When Na2ZrBr6 (space group P-31m) is calculated with r2SCAN+rVV10 shifted to the HSE06 gap, the direct optical absorption onset E<sub>onset</sub> at 1 μm⁻¹ is 3.90 eV, the calculated energy difference ΔE (absorption onset minus band gap) is 0.05 eV, the direct optical absorption onset E<sub>onset</sub> at 10 μm⁻¹ is 4.12 eV, the direct optical absorption coefficient α at λ = 589 nm is 0.00 per μm and the ideal solar cell efficiency η (thickness L = 0.5 μm, direct absorption) is 0.1 %.

When orthorhombic Ca<sub>6</sub>Pd<sub>2</sub>Ag (space group Immm) is calculated with r2SCAN meta-GGA, the mean atoms-in-molecules (AIM) charge on Ca is 1.12 e, the mean atoms-in-molecules (AIM) charge on Pd is -2.30 e and the mean atoms-in-molecules (AIM) charge on Ag is -2.11 e.

We ran r2SCAN meta-GGA on tetragonal InGa<sub>7</sub> (space group I4/mmm) and found that its shortest Ga–Ga bond length is 2.83 Å and its In–Ga nearest-neighbor distance is 2.83 Å.

We ran r2SCAN meta-GGA on trigonal Ti<sub>2</sub>Co<sub>4</sub>Al<sub>3</sub> (space group P-3m1) and found that its real dielectric function ε<sub>1</sub>(633 nm) is 19 and its ε<sub>2</sub> at 633 nm is 18.

We ran r2SCAN+rVV10 on orthorhombic GaOF (space group Pmmn) and found that its E_above_hull is 64 meV per atom, its cohesion energy is 4.69 eV/atom and its calculated density is 5.46 g/cm³.

We ran r2SCAN+rVV10 on Y4ZrSb5 (space group I4/m) and found that its plasma energy ħω_p is 3.03 eV, its root mean square (RMS) electron velocity on the Fermi surface is 6.28 ×10⁵ m/s, its ρ·λ is 34.1 ×10⁻¹⁶ Ω m², its lowest plasma frequency ω<sub>p</sub> is 2.97 eV, its largest principal plasma frequency is 3.15 eV and its product of resistivity and electron mean free path along the most favourable axis is 31.6 ×10⁻¹⁶ Ω m².

When triclinic AgCo(SO<sub>4</sub>)<sub>2</sub> (space group P-1) is calculated with r2SCAN+U, the critical temperature for antiferromagnetic order is 12 K, the mean-field ordering temperature is 31 K, the Weiss constant θ is -19 K, the spin-wave bandwidth is 4.7 meV and the maximum magnon velocity is 2.2 km/s.

When orthorhombic RaPaO<sub>3</sub> (space group Pnma) is calculated with r2SCAN meta-GGA, the formation energy from the elements is -3.44 eV/atom.

When BaSr2(BO3)2 (space group C2/m) is calculated with r2SCAN meta-GGA, the m<sub>e</sub>* (DOS) is 0.71 mₑ, the N<sub>c</sub> at 300 K is 1.5e+19 cm⁻³, the energy separation to the next conduction band is 1.23 eV, the effective hole mass is 1.7 mₑ, the hole DOS effective mass is 2.2 mₑ and the effective density of states for holes at T = 300 K is 8.3e+19 cm⁻³.

We ran r2SCAN meta-GGA on triclinic Sr<sub>3</sub>TeO<sub>6</sub> (space group P-1) and found that its E_above_hull is 0.0 meV per atom, its cohesion energy is 5.03 eV/atom, its calculated density is 5.59 g/cm³ and its formation energy per atom including spin-orbit coupling is -2.551 eV/atom.

We ran r2SCAN meta-GGA on HfZrTiPd4P4 (space group Pm) and found that its real dielectric function ε<sub>1</sub>(633 nm) is 6.9 and its ε<sub>2</sub> at 633 nm is 24.

When LaGaO2S (space group P4mm) is calculated with r2SCAN meta-GGA, the occupation n_4p per Ga atom is 1.0, the gallium 4p band centre (filled states only, valence band top at zero) is -3.95 eV, the occupation n_2p per O atom is 4.8, the oxygen 2p band centre (filled states only, valence band top at zero) is -2.19 eV, the occupation n_3p per S atom is 4.7 and the sulfur 3p band centre (filled states only, valence band top at zero) is -1.40 eV.

We ran r2SCAN meta-GGA on hexagonal Na<sub>2</sub>LiAu<sub>3</sub> (space group P6<sub>3</sub>/mmc) and found that its mean atomic volume is 19.2 Å³ per atom.

When tetragonal HfZr<sub>4</sub>Zn<sub>5</sub> (space group P4/mmm) is calculated with r2SCAN meta-GGA, the B<sub>0</sub> is 117 GPa.

We ran r2SCAN meta-GGA on tetragonal Sc<sub>3</sub>Co<sub>2</sub>Cu (space group P4/mmm) and found that its plasma energy ħω_p is 4.58 eV, its root mean square (RMS) electron velocity on the Fermi surface is 4.83 ×10⁵ m/s, its ρ·λ is 12.6 ×10⁻¹⁶ Ω m², its lowest plasma frequency ω<sub>p</sub> is 4.46 eV, its largest principal plasma frequency is 4.65 eV and its product of resistivity and electron mean free path along the most favourable axis is 11.9 ×10⁻¹⁶ Ω m².

When triclinic Dy<sub>2</sub>Te<sub>4</sub>SO<sub>14</sub> (space group P-1) is calculated with r2SCAN meta-GGA, the B<sub>0</sub> is 54 GPa.